Simulation summary

GaAs(110) (clean surface), surface Ga atom (bonded to 3 As, and to C of the adsorbate; 0.3 Å below the adsorbate-free surface's top heavy atom) beside intact adsorbed hexafluorobutadiene, areal coverage of 0.74 per square nanometer | HSE06 ΔSCF on r2SCAN+rVV10 geometries (remark: its lab check passed, but had no case like this) | core-level Ga 2p3/2 binding-energy shift (relative to the substrate's own line) -0.12 eV
In0.5Ga0.5As(110) (clean surface), surface Ga atom (bonded to 2 As, and to O of the adsorbate; 0.8 Å below the adsorbate-free surface's top heavy atom) beside adsorbed atomic O, areal coverage of 0.69 per square nanometer | r2SCAN ΔSCF on r2SCAN+rVV10 geometries (remark: its lab check passed, but had no case like this; the alloy is an ordered stand-in; a bond of the surface opens) | core-level Ga 2p3/2 binding-energy shift (relative to the substrate's own line) 0.28 eV | initial-state part of the Ga 2p3/2 shift (relative to the substrate's own line) -0.10 eV | final-state (screening) part of the Ga 2p3/2 shift (relative to the substrate's own line) 0.38 eV
GaN(10-10) (clean surface), surface Ga atom (bonded to 3 N, and to Ru of the adsorbate; 0.3 Å above the adsorbate-free surface's top heavy atom) beside intact adsorbed RuCp2, areal coverage of 1.01 per square nanometer | r2SCAN ΔSCF on r2SCAN+rVV10 geometries (remark: its lab check passed, but had no case like this; partly dissociated, with a bond stretched by over 18%) | core-level Ga 2p3/2 binding-energy shift (relative to the substrate's own line) -0.27 eV | initial-state part of the Ga 2p3/2 shift (relative to the substrate's own line) -0.07 eV | final-state (screening) part of the Ga 2p3/2 shift (relative to the substrate's own line) -0.20 eV
pristine (010) facet of β-phase Ga2O3, surface Ga atom (bonded to 3 O, and to Cl of the adsorbate; 0.1 Å above the adsorbate-free surface's top heavy atom; Ga-O 1.82 to 1.91 Å, Ga-adsorbate Cl 2.22 Å) beside reacted HfCl4 (split into Cl3Hf (on Ga and O) and Cl (on Ga)), areal coverage of 0.73 per square nanometer | PBEsol ΔSCF on r2SCAN+rVV10 geometries (remark: its lab check passed, but had no case like this; the surface is metastable, as it has a lower form; other products may be lower) | core-level Ga 2p3/2 binding-energy shift (relative to the substrate's own line) 0.69 eV
a-InGaZnO4 (6.9 OH/nm²), surface Ga atom (bonded to 4 O; 4.7 Å below the adsorbate-free surface's top heavy atom) beside the adsorbed product of the step O-H* + O-AlMeCl* → (O)2AlCl* + CH4 (earlier: AlMe2Cl monomer binds at O-H and loses Me as CH4), areal coverage of 0.86 per square nanometer | HSE06 ΔSCF on r2SCAN+rVV10 geometries (remark: its lab check passed, but had no case like this; one small patch, and a learned potential made the glass; the surface is metastable, as it has a lower form; the product may have lower forms) | core-level Ga 2p3/2 binding-energy shift (relative to the substrate's own line) -0.20 eV
amorphous Si3N4 with 4.3 F and 4.3 NH per nm², Ga atom (bonded to 3 C, and to N of the surface) of intact adsorbed GaMe3, coverage 0.86 per nm² | PBEsol ΔSCF on r2SCAN+rVV10 geometries (remark: not checked against measurements; one small patch, and a learned potential made the glass; the surface is metastable, as it has a lower form) | core-level Ga 2p3/2 binding-energy shift (relative to Ga bonded to 3 C in gaseous GaMe3) -2.24 eV
amorphous HfO2 with 6.7 F per nm², Ga atom (bonded to 3 C, and to O of the surface) of intact adsorbed GaMe3, coverage 0.84 per nm² | r2SCAN ΔSCF on r2SCAN+rVV10 geometries (remark: not checked against measurements; one small patch, and a learned potential made the glass; the surface is metastable, as it has a lower form) | core-level Ga 2p3/2 binding-energy shift (relative to Ga bonded to 3 C in gaseous GaMe3) -0.78 eV | initial-state part of the Ga 2p3/2 shift (relative to Ga bonded to 3 C in gaseous GaMe3) 0.58 eV | final-state (screening) part of the Ga 2p3/2 shift (relative to Ga bonded to 3 C in gaseous GaMe3) -1.36 eV